Computed values

## dangling bond on a Si atom bonded to three N, with F added, near the interface of Si3N4 on the polar orientations of Al0.25Ga0.75N, 5.1 Å into amorphous Si3N4 from interface 2 (N face, (000-1), of Al0.25Ga0.75N)
DFT (r2SCAN) results
remark: one site in one model; shallow levels aren't counted; a lower structure may be missing
stable charge from the valence band maximum to the conduction band minimum of Al0.25Ga0.75N: 0.00 e

## SiH adsorbed on Si-terminated Mo3Si(110) precovered with 5.9 O per nm², periodic surface cell of 1.35 square nanometres
r²SCAN+rVV10//rev-vdW-DF2 results
remark: the same calculation in rev-vdW-DF2 missed its lab check on clean surfaces
E_f (vs. SiH4(g), H2(g)): -0.64 eV

## (101)-oriented α-cristobalite SiO2 with surface concentrations of 2.4 × 10¹⁴ OSi(CH3)3/cm² and 2.4 × 10¹⁴ OH/cm², Cl atom (bonded to Al; one of 2 alike) of intact adsorbed AlMeCl2, adsorbed at an areal density of 0.61/nm²
r²SCAN ΔSCF on r²SCAN+rVV10 geometries results
remark: its lab check passed, but had no case like this; one of several forms of this termination
binding energy E_b of the chlorine 2p3/2 level with respect to the vacuum level of the surface without adsorbates (calibrated to one measured line): 203.64 eV

## clean Ge(100)-p(2×2) with buckled dimers, surface Ge atom (bonded to 3 Ge, and to C of the adsorbate; 0.7 Å below the adsorbate-free surface's top heavy atom) beside intact adsorbed CO, adsorbed at an areal density of 0.78/nm²
r²SCAN+rVV10 results
lower end of the Ge–Ge bond-length range: 2.50 Å
maximum Ge–Ge bond length: 2.60 Å
bond length between surface Ge and adsorbate C: 1.96 Å

## hydroxylated anatase TiO2(001), with 4.7 terminal OH per nm², etch step *Ti + *OH + HI(g) → *Ti-I + H2O(g) (HI turning OH into H2O), in-plane supercell area: 1.28 nm2
r²SCAN+rVV10 results
new titanium–iodine bond length in the product: 2.75 Å

## the reactant complex of the gas-phase protolysis Rh(NH2)3F3 + NH3 → Rh(NH2)4F2 + HF, doublet
ωB97X-D3(BJ) results
remark: spin-contaminated
H-F internuclear distance for the bond formed in going from reactants to products: 2.04 Å
Mayer bond order of the new H–F bond made by the reaction: 0.05

## intermediate in the aqueous cleavage of the Ge-O bond of Ge(OH)3-OSiH3 (a cluster model of SiGe's oxide) by HF2⁻, 6 further explicit waters, etchant at 1 mol/L, associative path; at this point: adduct
B3LYP-D4/C-PCM results
Ge–O distance to the leaving group: 1.906 Å
length of the new Ge-F bond: 1.861 Å
angle subtended at the central atom by the added group and the leaving group: 177 degrees

## Si(001)–HfO2 interface, Hf atom (bonded to 5 O at 1.96 to 2.15 Å; 3.7 Å from the defect's centre; 2.3 Å into the amorphous HfO2 from the interface) at a Si vacancy (charge 0; 0.4 Å into the Si from the interface) in a stack
r²SCAN ΔSCF on HSE06 geometries results
remark: atoms' shifts narrowly missed their lab check; one small model of the interface; the frozen core made Hf's shifts 21% too large in test molecules
Hf 4f BE shift (reference: mean peak position inside the amorphous HfO2, defect absent): 0.13 eV

## alpha-quartz GeO2 (space group P3121), Ti on Ge's site, in its lowest form at each charge
DFT (r2SCAN) results
remark: not checked against measurements
V_rel (q = 0): 9.9 Å3
slope of the defect formation energy versus biaxial strain in the (001) plane (tensile positive) for charge state 0: -39 meV/%
lowest slope of formation energy vs. tensile strain among defect orientations, uniaxial stress along [100], charge 0: -21 meV/%
rate of change of the formation energy with uniaxial-stress tensile strain along [100], q = 0, highest value over orientations: 2 meV/%

## gas-phase dissociative electron attachment e⁻ + AsMe2(OiPr) → AsMe(OiPr) + CH3⁻
PBE0-D3(BJ)//ωB97X-D3(BJ) results
remark: not checked against measurements
thermochemical threshold at 0 K: 2.69 eV

## Re (space group P63/mmc), free-standing 0.97 nm diameter [2-1-10] nanowire, 14 atoms per repeat, 300 K, current along the wire
PBEsol on rescaled r²SCAN geometries results
remark: not checked against measurements
ballistic conductance at -0.2 eV relative to the Fermi level: 13.2 G₀
ballistic conductance at -0.1 eV relative to the Fermi level: 13.3 G₀
ballistic conductance at +0.1 eV relative to the Fermi level: 13.5 G₀
ballistic conductance at +0.2 eV relative to the Fermi level: 13.6 G₀

## antipolar Pbca-ZrO2 with 12.5% of the host cations replaced by thulium and 3.12% of the oxygen sites left vacant to compensate, zero stress, one Zr28Tm4O62 special quasirandom structure (SQS)
DFT (PBEsol) results
remark: not checked against measurements; 4f levels left out
calculated band gap E_g (counting any defect levels): 3.71 eV